First-principles data

* strontium gallium niobium oxide Sr2GaNbO6 [I4/m], strontium vacancy defect, at the allowed chemical potentials that minimize its formation energy: r2SCAN with HSE06 band edges (remark: further charges may be stable) formation energy with Fermi level at valence band top (charge +2) 2.88 eV, formation energy with Fermi level at valence band top (charge 0) 4.11 eV, formation energy with Fermi level at valence band top (charge -1) 4.62 eV, formation energy with Fermi level at valence band top (charge -2) 5.44 eV
* Ruddlesden-Popper barium orthostannate [I4/mmm], nitrogen substituting for oxygen, growth environment most conducive to this defect, lattice site 4c (0, 0.5, 0): r2SCAN with HSE06 band edges formation energy with Fermi level at valence band top (charge +1) 1.45 eV, formation energy with Fermi level at valence band top (charge 0) 2.53 eV, formation energy with Fermi level at valence band top (charge -1) 4.83 eV